Computed values

DD-RSH-CAM gives Nb on B's site in BN [F-43m] a ZPL energy for hole capture by the 0 charge state of 3.75 eV, a Franck–Condon shift for hole capture at charge 0 of 0.46 eV, a ⟨ħω⟩ (h⁺ capture, initial q = 0) of 133 meV, a lower-bound Huang-Rhys factor for capture of a hole by the defect with charge 0 of 3.4, a classical barrier for nonradiative hole capture in charge state 0 of 5.92 eV and a peak emission energy E_em for hole capture at charge 0 (if radiative) of 3.30 eV.
DD-RSH-CAM gives Ba on Ga's site in Ga3AlP4 [P-43m] (an ordered alloy) (remark: this method missed its lab check on levels) a zero-phonon line for electron capture in charge state 0 of 1.29 eV, a relaxation energy for electron capture in charge state 0 of 0.29 eV, an average phonon energy for electron capture in charge state 0 of 22 meV, a classical nonradiative multiphonon (NMP) barrier for electron capture in charge state 0 of 0.87 eV, a free-to-bound emission peak (radiative electron capture, initial q = 0) of 1.00 eV and a full width at half maximum of the emission band at room temperature for electron capture at charge 0 of 0.30 eV.
HSE06 gives a substitutional Ag impurity at the Hf site in hafnium zirconate [P-1, #2] (atomically ordered alloy) a ZPL energy for hole capture by the -3 charge state of 2.88 eV, a Franck–Condon shift for hole capture at charge -3 of 1.09 eV, a ⟨ħω⟩ (h⁺ capture, initial q = -3) of 58 meV, a lower-bound Huang-Rhys factor for capture of a hole by the defect with charge -3 of 18.8, a classical barrier for nonradiative hole capture in charge state -3 of 0.74 eV and a peak emission energy E_em for hole capture at charge -3 (if radiative) of 1.80 eV.
HSE06 predicts that interstitial Ta in InAlP2 [P-4m2] (remark: a lower state may be missing; this method missed its lab check on levels) has a ZPL energy for hole capture by the +1 charge state of 1.15 eV, a Franck–Condon shift for hole capture at charge +1 of 0.16 eV, a ⟨ħω⟩ (h⁺ capture, initial q = +1) of 38 meV, a lower-bound Huang-Rhys factor for capture of a hole by the defect with charge +1 of 4.2, a classical barrier for nonradiative hole capture in charge state +1 of 1.52 eV and a peak emission energy E_em for hole capture at charge +1 (if radiative) of 0.99 eV.